Computed values

Calculations on Ta7Bi in F4132 (no spin) with DFT-r2SCAN yield a density of 16.19 g/cm3, an atomisation energy per atom of 7.22 eV atom⁻¹ and a density of states at the Fermi level of 0.835 per eV per atom.

Calculations on hexagonal CrPdGe in P6̄2m with DFT-r2SCAN yield a density of 8.25 g/cm3, a ΔE vs. competing phases of -11 meV per atom, an atomisation energy per atom of 4.11 eV atom⁻¹ and a density of states at the Fermi level of 0.35 per eV per atom.

With DFT-r2SCAN, we obtain for Y2(CN2)3 in C2/m a density of 3.53 g/cm3, a ΔE vs. competing phases of -217 meV per atom and an atomisation energy per atom of 6.37 eV atom⁻¹.

With DFT-r2SCAN, we obtain for Mg2Al4ZrTiN8 in P1 a density of 3.62 g/cm3, a ΔE vs. competing phases of 92 meV per atom and an atomisation energy per atom of 5.67 eV atom⁻¹.

Calculations on D03 Fe₃Ge with DFT-r2SCAN yield a density of 8.38 g/cm3, a ΔE vs. competing phases of 65 meV per atom, an atomisation energy per atom of 4.48 eV atom⁻¹ and a density of states at the Fermi level of 0.71 per eV per atom.

With DFT-r2SCAN, we obtain for monoclinic Nd₂Tb₄O₈(O₂) in P2/m a density of 7.97 g/cm3 and a ΔE vs. competing phases of 43 meV per atom.

Calculations on monoclinic TiWO₄ in P2₁/c with DFT-r2SCAN yield a density of 7.66 g/cm3, a ΔE vs. competing phases of 28 meV per atom, an atomisation energy per atom of 6.69 eV atom⁻¹ and a density of states at the Fermi level of 0.09 per eV per atom.

With DFT-r2SCAN, we obtain for tetragonal In₂Sn in I4/mmm (ISPIN = 1) a density of 7.22 g/cm3, an atomisation energy per atom of 2.61 eV atom⁻¹ and a density of states at the Fermi level of 0.437 per eV per atom.

Calculations on triclinic YCuNiS₄ in P1̄ with r2SCAN+rVV10 yield a density of 4.21 g/cm3, a ΔE vs. competing phases of 105 meV per atom, an atomisation energy per atom of 4.70 eV atom⁻¹ and a density of states at the Fermi level of 0.19 per eV per atom.

Calculations on trigonal CdSb₄Se₄ in P3̄m1 with r2SCAN+rVV10 yield a density of 6.07 g/cm3, a ΔE vs. competing phases of 29 meV per atom, an atomisation energy per atom of 2.88 eV atom⁻¹ and a density of states at the Fermi level of 0.01 per eV per atom.

With DFT-r2SCAN, we obtain for tetragonal Ba₆Zr₁₀O₁₁ in P4mm (ISPIN = 1) a density of 5.41 g/cm3, an atomisation energy per atom of 6.03 eV atom⁻¹ and a density of states at the Fermi level of 0.597 per eV per atom.

Calculations on rhombohedral Mg₂Ge₂Te₃ in R3̄m with optB86b-vdW yield a density of 4.91 g/cm3, a ΔE vs. competing phases of 65 meV per atom and a density of states at the Fermi level of 0.11 per eV per atom.